First-principles data

Compound & Symmetry & Functional & Remark & Result \\
\hline
cubic Ca1 Li1 Pb1 Tl1 & F-43m, no. 216 & HSE & - & bandgap calculated with spin–orbit coupling (SOC) 0.00 eV \\
orthorhombic O4 Pd1 Sr2 & Pbam, no. 55 & r²SCAN & - & convex hull distance ΔE_hull 80 meV atom⁻¹; crystal binding energy relative to isolated atoms 4.71 eV atom⁻¹; volumetric mass density 5.78 g/cc \\
orthorhombic Al4 Au1 Ni1 Y2 & Amm2, no. 38 & r²SCAN & metallic, and in good metals electrons carry most of the heat & Pugh's ratio B/G 1.60; longitudinal speed of sound 5.43 km s⁻¹; transverse speed of sound 3.17 km s⁻¹; mean sound speed 3.52 km s⁻¹; Θ_D 395 K; lower limit of lattice thermal conductivity 0.93 W/m·K \\
monoclinic As3 Cr1 Mo1 & C2/m, no. 12 & r²SCAN & - & net spin moment 0.00 μ_B/atom \\
orthorhombic Ag1 Ba1 F7 Zr1 & Pnma, no. 62 & r²SCAN & - & mean atoms-in-molecules (AIM) basin volume for Ag 18.5 Å3; mean atoms-in-molecules (AIM) basin volume for Ba 23.2 Å3; mean atoms-in-molecules (AIM) basin volume for Zr 9.6 Å3; mean atoms-in-molecules (AIM) basin volume for F 13.6 Å3 \\
tetragonal Cl4 La1 Li1 & I41/a, no. 88 & r2SCAN+rVV10 shifted to the HSE06 gap & - & n(0) 1.77; clamped-ion dielectric permittivity ε(∞) 3.13; n(589 nm) 1.79; birefringence in the long-wavelength limit 0.020; birefringence at 589 nm 0.022; V-number 46 \\
triclinic Cs4 Ni1 P2 S8 & P-1, no. 2 & r2SCAN+rVV10 & - & barycentre of the filled part of the S 3p band referenced to the valence band edge E_v -2.62 eV \\
FeB-type NdPt & - & r²SCAN & - & absorption cross section per unit volume of a small sphere in water from 400 to 700 nm 14 μm²/μm³; absorption cross section per unit volume of a small sphere in water from 700 to 1350 nm 7.8 μm²/μm³ \\